Calculated properties

r2SCAN+U gives Ca₃V₁₇O₂₀ (R3̄m) a modulus of elasticity of 268 GPa.